Simulation summary

amorphous 4:1:1 indium-gallium-zinc oxide, O atom (bonded to 1 In and 2 Ga; to 2 In and 2 Ga without the defect; 2.81 Å from the defect) at an O vacancy (charge +2; the missing O was bonded to 3 In and 1 Ga; nearest metals Ga at 2.3 Å, In at 2.6 Å, In at 2.6 Å, In at 2.6 Å and Zn at 2.7 Å)
functional: r2SCAN
remark: such values missed their lab check; a learned potential made the glass
C_Q (e²qQ/h) of ¹⁷O: 4.72 MHz
η_Q: 0.69

amorphous 3:2:1 indium-gallium-zinc oxide, O atom (bonded to 4 In; 3.46 Å from the defect) at an O vacancy (charge +2; the missing O was bonded to 4 In; nearest metals In at 2.2 Å, In at 2.4 Å, In at 2.5 Å, In at 2.5 Å and In at 3.0 Å)
functional: HSE06 on r²SCAN geometries
remark: such values missed their lab check; a learned potential made the glass
C_Q (e²qQ/h) of ¹⁷O: -2.51 MHz

amorphous In-Ga-Zn oxide (In:Ga:Zn = 1:2:1), O atom (bonded to 2 In and 1 Zn; 2.95 Å from the defect) at an O vacancy holding two H (charge +2; as one H on metal and a hydroxyl; the missing O was bonded to 2 In, 1 Ga and 1 Zn; nearest metals Zn at 2.0 Å, In at 2.2 Å, In at 2.3 Å, Ga at 2.5 Å and In at 3.4 Å)
functional: HSE06 on r²SCAN geometries
remark: such values missed their lab check; a learned potential made the glass
C_Q (e²qQ/h) of ¹⁷O: 5.05 MHz

amorphous In-Ga-Zn oxide (In:Ga:Zn = 2:1:3), O atom (bonded to 3 In; 3.85 Å from the defect) at interstitial H (charge +1; as a hydroxyl; nearest metals In at 2.6 Å, Ga at 2.6 Å, In at 2.7 Å, In at 3.1 Å and In at 3.2 Å)
functional: r2SCAN
remark: such values missed their lab check; a learned potential made the glass; includes a lasting rearrangement of the glass
C_Q (e²qQ/h) of ¹⁷O: 5.61 MHz
η_Q: 0.29

non-crystalline Ga₂O₃, O atom (bonded to 3 Ga; 2.71 Å from the defect) (the higher in coupling of 2 such) at interstitial H (charge -1; as H on metal; nearest metals Ga at 1.6 Å, Ga at 2.3 Å, Ga at 3.0 Å, Ga at 3.1 Å and Ga at 3.2 Å)
functional: LAK on r²SCAN geometries
remark: such values missed their lab check; a learned potential made the glass; usually not the lowest form at this charge
C_Q (e²qQ/h) of ¹⁷O: 6.33 MHz

amorphous indium-gallium oxide (3:1 In:Ga), O atom (bonded to 3 In and 1 Ga; 2.82 Å from the defect) at interstitial H (charge -1; as a hydroxyl; nearest metals Ga at 2.4 Å, In at 2.6 Å, In at 2.7 Å, In at 2.8 Å and In at 2.9 Å)
functional: r2SCAN
remark: such values missed their lab check; a learned potential made the glass; metals trap two of the electrons, and in HSE06 such forms are almost never as stable as charge +1; includes a lasting rearrangement of the glass; the sign means little, as η is near 1
C_Q (e²qQ/h) of ¹⁷O: -1.96 MHz
η_Q: 0.90

amorphous indium-gallium oxide (1:1 In:Ga), O atom (bonded to 2 In and 1 Ga; 3.75 Å from the defect) at interstitial H (charge +1; as a hydroxyl; nearest metals In at 2.7 Å, In at 2.7 Å, In at 2.8 Å, Ga at 3.0 Å and Ga at 3.4 Å)
functional: HSE06 on r²SCAN geometries
remark: such values missed their lab check; a learned potential made the glass
C_Q (e²qQ/h) of ¹⁷O: 6.80 MHz

amorphous indium-gallium oxide (2:1 In:Ga), O atom (bonded to 2 In and 1 Ga at 1.88 to 2.15 Å), quenched structure 6, no defects
functional: HSE06 on r²SCAN geometries
remark: such values missed their lab check; a learned potential made the glass
C_Q (e²qQ/h) of ¹⁷O: 3.47 MHz

amorphous gallium-zinc oxide (1:1 Ga:Zn), O atom (bonded to 2 Ga and 1 Zn; 3.61 Å from the defect) at interstitial H (charge -1; as H on metal; nearest metals Zn at 1.6 Å, Zn at 1.8 Å, Ga at 2.8 Å, Zn at 2.9 Å and Zn at 2.9 Å)
functional: HSE06 on r²SCAN geometries
remark: such values missed their lab check; a learned potential made the glass; usually not the lowest form at this charge
C_Q (e²qQ/h) of ¹⁷O: 4.19 MHz

amorphous indium-zinc oxide (1:1 In:Zn), O atom (bonded to 4 In at 2.12 to 2.22 Å), quenched structure 6, no defects
functional: r2SCAN
remark: such values missed their lab check; a learned potential made the glass
C_Q (e²qQ/h) of ¹⁷O: -1.88 MHz
η_Q: 0.43

amorphous 5:1:6 indium-gallium-zinc oxide, O atom (bonded to 1 In and 3 Zn at 1.96 to 2.14 Å), quenched structure 7, no defects
functional: r2SCAN
remark: such values missed their lab check; a learned potential made the glass
C_Q (e²qQ/h) of ¹⁷O: 2.65 MHz
η_Q: 0.48

amorphous gallium-zinc oxide (5:1 Ga:Zn), O atom (bonded to 2 Ga and 1 Zn; 2.68 Å from the defect) at an O vacancy holding one H (charge +1; as H on metal; the missing O was bonded to 2 Ga and 1 Zn; nearest metals Ga at 1.7 Å, Zn at 2.0 Å, Ga at 2.5 Å, Ga at 2.8 Å and Ga at 3.2 Å)
functional: HSE06 on r²SCAN geometries
remark: such values missed their lab check; a learned potential made the glass
C_Q (e²qQ/h) of ¹⁷O: 5.86 MHz

amorphous indium-zinc oxide (5:1 In:Zn), O atom (bonded to 3 In at 2.03 to 2.10 Å), quenched structure 3, no defects
functional: r2SCAN
remark: such values missed their lab check; a learned potential made the glass
C_Q (e²qQ/h) of ¹⁷O: 4.56 MHz
η_Q: 0.59

amorphous indium-gallium oxide (1:5 In:Ga), O atom (bonded to 3 Ga; 3.07 Å from the defect) at an O vacancy with two H 4.0 and 5.8 Å away (charge +2; as one H on metal and a hydroxyl; the missing O was bonded to 3 Ga; the metals nearest to the vacant site are Ga at 2.1 Å, Ga at 2.2 Å, Ga at 2.6 Å, Ga at 2.8 Å and Ga at 3.0 Å)
functional: LAK on r²SCAN geometries
remark: such values missed their lab check; a learned potential made the glass; includes a lasting rearrangement of the glass
C_Q (e²qQ/h) of ¹⁷O: 5.99 MHz

amorphous 1:1:2 indium-gallium-zinc oxide, O atom (bonded to 2 Ga and 1 Zn; 3.35 Å from the defect) at an O vacancy (charge +2; the missing O was bonded to 2 Ga and 1 Zn; nearest metals Zn at 2.6 Å, Ga at 2.9 Å, Ga at 3.0 Å, Zn at 3.1 Å and Zn at 3.2 Å)
functional: LAK on r²SCAN geometries
remark: such values missed their lab check; a learned potential made the glass; includes a lasting rearrangement of the glass
C_Q (e²qQ/h) of ¹⁷O: 5.23 MHz

amorphous 3:1:1 indium-gallium-zinc oxide, O atom (bonded to 3 In and 1 Zn at 1.97 to 2.24 Å), quenched structure 8, no defects
functional: r2SCAN
remark: such values missed their lab check; a learned potential made the glass
C_Q (e²qQ/h) of ¹⁷O: -1.61 MHz
η_Q: 0.79